Al, (111)-cut slab, approx. thickness 12 Å, Sb instead of the outermost Al; DFT (PBE); work function: 4.09 eV
HfZrC (100) [Pmn2₁, orthorhombic], 8.3-Å-thick slab; DFT (PBEsol); work function: 3.19 eV
1T-TiSe₂, two-dimensional crystal, 3-layer-thick film; DFT-LDA; work function: 5.50 eV
CdSnSb₂, (112̄0)-cut slab, approximately 7 Å thick, indexed in the ordered unit cell, with As on the outermost Sb sites; DFT (PBEsol); work function: 4.72 eV
CoAuSi₂ (100) [Pmn2₁, orthorhombic], 5.2-Å-thick slab; DFT (r2SCAN); work function: 4.68 eV
LaRhSi₃ (100) [I4mm, tetragonal], 8.5-Å-thick slab; optB88-vdW; work function: 4.17 eV
HfNiSi₂ (100) [Pmn2₁, orthorhombic], 7.7-Å-thick slab; DFT (PBEsol); work function: 4.19 eV
WMoN (110) [Imma, orthorhombic], 6.0-Å-thick slab; DFT (PBE); work function: 4.31 eV
LuGa₃, (111)-cut slab, approx. thickness 10 Å, Al instead of the outermost Ga; DFT (PBE); work function: 4.19 eV
AuCuAl2 [P21/m], (100) surface, 18.6 Å film; DFT (PBEsol); work function: 4.53 eV
Cu₄Zn (110) [I4/m, tetragonal], 4.1-Å-thick slab; rSCAN; work function: 4.28 eV
L12 TiZn₃ (111) [Pm3̄m, cubic], 4.5-Å-thick slab; DFT (PBE); work function: 4.36 eV
orthorhombic NiGe [Pnma], (010) surface, 3.4 Å film; DFT (PBEsol); work function: 4.88 eV
In (111) [Fm3̄m, cubic], 10.7-Å-thick slab; DFT (PBE); work function: 3.72 eV [experiment: In (tetragonal, In type, I4/mmm): work function = 4.08 eV]
ZrTe₂ [P3̄m1, trigonal], two-dimensional crystal, 3-layer-thick film; DFT-LDA; work function: 5.14 eV
Sc₂Al (101̄0) [P6₃/mmc, hexagonal], 8.4-Å-thick slab; DFT (r2SCAN); work function: 3.71 eV